Si vacancy near the SiO2/Si0.75Ge0.25(110) interface (Si0.75Ge0.25 strained to Si), Si0.75Ge0.25 side of interface 2, d = 6.5 Å, NN = 2 Ge + 2 Si by HSE (remark: one site in one model; this method missed its lab check) => isotropic Si-29 hyperfine coupling of the atom with the most spin (charge state -1) -431.1 MHz
interstitial-type Si defect near the boundary of a SiO2 layer on Si3N4, depth 2.4 Å in a-Si3N4 from interface 1, q = +2: 2 N, 1 O and 1 Si neighbours, q = -2: 2 N and 1 Si neighbours by HSE (remark: one site in one model; the defect moves or rebonds away from this site; its depth differs with its charge; this method missed its lab check) => isotropic Si-29 hyperfine coupling of the atom with the most spin (charge state -1) -679.2 MHz
interstitial H near the interface of HfO2/SiO2 on Si(110), 1.2 Å into the Si from interface 1, the upper (110) face of Si against SiO2, bonded to 1 O at charge +1, bonded to 1 Si at charge -1 by HSE (remark: one site in one model; this method missed its lab check) => isotropic Si-29 hyperfine coupling of the atom with the most spin (charge state 0) -250.9 MHz
H_i near the a-Al2O3/a-SiO2 interface, site in a-SiO2 at 4.7 Å from interface no. 1, bound to 1 O in the +1 state and to 1 Si in the -1 state by HSE (remark: one site in one model; the H stays a proton, with its electrons on the stack's own atoms; this method missed its lab check) => isotropic Si-29 hyperfine coupling of the atom with the most spin (charge state 0) -1100.3 MHz